First-principles data

With r2SCAN+rVV10, we obtain for RbLiLa2Se4 (space group Cmcm, No. 63) (600 K) a κph of 0.90 W/m·K, a κ_lat without phonon-isotope scattering of 0.91 W/m·K, a phonon thermal conductivity for a grain size of 100 nm of 0.77 W/m·K, a lattice thermal diffusivity of 0.66 mm²/s, an isochoric heat capacity Cv of 1.36 MJ/(m³ K) and a heat-capacity-weighted anharmonic phonon linewidth as a percentage of frequency of 5.1.
Calculations on Hg3BeS4 (space group I-42m, No. 121) with DFT-r2SCAN yield a Hg-projected mean phonon frequency of 56 cm⁻¹, a Be-projected mean phonon frequency of 449 cm⁻¹ and a S-projected mean phonon frequency of 249 cm⁻¹.
With DFT-r2SCAN, we obtain for Ba3CaRu2O9 (space group P-3m1, No. 164) a percent expansion of the a axis for 1% volume expansion of 0.31 and a Δc/c (%) per 1% ΔV/V of 0.38.
With DFT-HSE06, we obtain for TiP2S6 (space group Fdd2, No. 43) an optical dielectric constant of 5.34, a refr. index of 2.31, a birefringence magnitude of 0.495, a R (below Eg) of 0.157 and an electronic polarizability volume of 31.6 Å³ per formula unit.
Calculations on conduction-band electrons in Mg6Bi2AsN (space group Fm-3m, No. 225) with HSE06 with spin–orbit coupling yield a Seebeck coefficient (1e+18 cm⁻³ doping, 600 K) of -231 μV K⁻¹, a Seebeck coefficient (1e+19 cm⁻³ doping, 600 K) of -159 μV K⁻¹ and a Seebeck coefficient (1e+20 cm⁻³ doping, 600 K) of -141 μV K⁻¹.
With DFT-r2SCAN, we obtain for MgPdPt2O6 (space group Cmmm, No. 65) a wavenumber of the most intense infrared band of 614 cm⁻¹, an integrated molar absorption coefficient of the strongest IR band of 1550 km/mol, a total intensity of the IR-active modes of 4293 km/mol and a maximum polar LO phonon wavenumber of 737 cm⁻¹.
With r2SCAN+rVV10, we obtain for CsAgNpS3 (space group Cmcm) (at 300 K) an intragrain lattice thermal conductivity along a for a grain size of 100 nm of 2.9 W/m·K, a single-grain lattice thermal conductivity κl (b axis, 100 nm grain) of 0.74 W/m·K and a lattice contribution to the thermal conductivity along c within one grain of size 100 nm of 2.0 W/m·K.
Calculations on La2Rh3Si5 (space group Ibam) with DFT-r2SCAN yield a Tc using a Morel–Anderson pseudopotential μ* of 0.10 of 4.9 K and a Tc using a Morel–Anderson pseudopotential μ* of 0.16 of 2.3 K.
Calculations on Cu3PtO6 (space group R3, No. 146) (600 K) with DFT-r2SCAN yield a κph of 4.5 W/m·K, a κ_lat without phonon-isotope scattering of 4.5 W/m·K, a phonon thermal conductivity for a grain size of 100 nm of 3.5 W/m·K, a lattice thermal diffusivity of 1.2 mm²/s, an isochoric heat capacity Cv of 3.87 MJ/(m³ K) and a heat-capacity-weighted anharmonic phonon linewidth as a percentage of frequency of 3.8.
With DFT-r2SCAN, we obtain for Cr4GeSe8 (space group F-43m, No. 216) a root-mean-square displacement of Cr along one axis at 0 K of 0.044 Å, a root-mean-square displacement of Ge along one axis at 0 K of 0.040 Å and a root-mean-square displacement of Se along one axis at 0 K of 0.042 Å.
Calculations on GaGeAsSe (space group P3m1, No. 156) (600 K) with r2SCAN+rVV10 yield a κL along a of 12 W/m·K, a phonon thermal conductivity along b of 12 W/m·K and a κL along c of 1.1 W/m·K.
Calculations on MgB4 (space group Pnma, No. 62) with DFT-r2SCAN yield a r.m.s. amplitude of vibration of magnesium parallel to the a axis at 298 K of 0.086 Å, a b-axis RMS displacement of Mg at 298 K of 0.119 Å, a u_rms,∥c(Mg, 298 K) of 0.070 Å, a r.m.s. amplitude of vibration of boron parallel to the a axis at 298 K of 0.065 Å, a b-axis RMS displacement of B at 298 K of 0.059 Å and a u_rms,∥c(B, 298 K) of 0.064 Å.